First-principles data

Formula, Space group, System, Method, Remark, Result
AuCrTe2, R-3m, "(11-20) surface, 9.9 Å film", r²SCAN, -, surface energy γ 0.46 J m⁻²
CaRhCoP2, I-4m2, "(100) surface, 7.8 Å film", HSE, -, magnetic moment 0.09 μ_B/atom
Hf2Zr3TiFeSe2, Cm, -, r²SCAN, -, mean Hf–neighbor distance (2 nearest neighbors) 2.628 Å; mean Ti–neighbor distance (2 nearest neighbors) 2.806 Å
Pt4Cu3, R3, "Pd on the Pt site (PdPt) (site 1 of 2), on 1 of 16 sublattice sites", WC, doubtful: it includes the strain energy of another functional's geometry, substitutional energy 0.04 eV
Fe3O4 (ferroferric oxide), Amm2, "Zr on the Fe site (ZrFe) (site 1 of 2), on 1 of 18 sublattice sites", vdW-DF-cx, -, density of states N(E) averaged over approximately EF ± 0.4 eV 0.667 states/eV per atom; degree of spin polarisation around EF -17.40 %; net magnetic moment of the simulation cell (spin only) 4.977 μ_B; maximum local spin moment 3.689 μ_B
TaPd6Bi, P4/mmm, -, optB88-vdW, -, density of states N(E) averaged over approximately EF ± 0.4 eV 0.550 states/eV per atom
Co2AuSi4, R-3m, "Ga on the Si site (GaSi) (10-fold site), on 1 of 16 sublattice sites", AM05, -, density of states N(E) averaged over approximately EF ± 0.4 eV 0.396 states/eV per atom
InAl3P3As, Pm, -, PET-OMat-S (machine-learned potential), -, polycrystalline shear modulus in the Voigt-Reuss-Hill approximation 40.21 GPa; Young's modulus E in the Hill approximation 101.7 GPa; isotropic Poisson ratio (VRH) 0.264; empirically estimated Vickers hardness 6.072 GPa; polycrystalline longitudinal sound velocity 6.154 km s⁻¹; transverse elastic wave velocity in the polycrystal 3.484 km s⁻¹
SnSi5C4Ge2, Pm, -, DFT-LDA, -, density of states N(E) averaged over approximately EF ± 0.4 eV 0.160 states/eV per atom
Zr3As2, -, "film, in (001) orientation,, ≈10 Å thick, Zr → Ta substitution at the outermost Zr sites", HLE17, -, density of states N(E) averaged over approximately EF ± 0.2 eV 0.805 states/eV per atom
(001) WCr2 surface, I4/mmm, d_slab = 13.2 Å, r²SCAN, doubtful, surface energy γ 2.47 J m⁻²
Zr8N2O, C2/m, "neutral Zr vacancy (VZr) (12-fold site), 33-atom supercell", r2SCAN+SOC, -, density of states N(E) averaged over approximately EF ± 0.4 eV 0.616 states/eV per atom
(100) In3GaAl2N6 surface, C2, d_slab = 9.9 Å, HSE, -, "computed direct gap Eg,dir 2.080 eV"
LaPdSn, Pnma, "Zr on the La site (ZrLa), on 1 of 8 sublattice sites", HISS, -, density of states N(E) averaged over approximately EF ± 0.4 eV 0.478 states/eV per atom
Bi2O2Se (bismuth oxyselenide), I4/mmm, -, DD-RSH-CAM, -, computed widest band gap in the vicinity of the Fermi level 1.025 eV; computed gap between the highest occupied and lowest unoccupied levels 1.025 eV
InGa4P5, I-4m2, -, GGA-PBEsol, -, elastic constant C13 58.86 GPa; elastic constant C33 126.4 GPa; elastic constant C44 60.47 GPa; isotropic Poisson ratio (VRH) 0.254; empirically estimated Vickers hardness 7.189 GPa; polycrystalline longitudinal sound velocity 5.774 km s⁻¹
Pt2Si3, P63/mmc, "Ni substituting for Pt, 1 in 16", AM05, doubtful: it includes the strain energy of another functional's geometry, substitutional energy 0.34 eV
Sc2MnPt9, P4/mmm, -, r²SCAN, -, density of states N(E) averaged over approximately EF ± 0.4 eV 0.661 states/eV per atom; degree of spin polarisation around EF 10.98 %; maximum local spin moment 4.065 μ_B
Mg2ZrIr3, Cmmm, -, GGA-PBEsol, -, formation energy per atom -0.58 eV per atom
Bi4S3Se3, Pmc21, "(010) surface, 11.5 Å film", HSEsol, -, electron affinity (EA) 4.04 eV
CuInGa4Se8, P-42m, -, GGA-PBEsol, -, computed widest band gap in the vicinity of the Fermi level 0.371 eV; computed gap between the highest occupied and lowest unoccupied levels 0.371 eV
Fe3Al2Si3, P-1, "Se on the Si site (SeSi) (11-fold site), on 1 of 12 sublattice sites", GGA-PBEsol, -, substitutional energy 2.22 eV
(110) ZrPd5In4 surface, P4/mmm, d_slab = 9.4 Å, r²SCAN, -, average nearest-neighbor distance ⟨dNN⟩ 2.760 Å; distance between the top and bottom atomic planes of the slab 7.447 Å; shortest interatomic distance 2.684 Å
CaAg4P2, P42/mnm, -, PET-OMat-S (machine-learned potential), -, formation energy per atom -0.30 eV per atom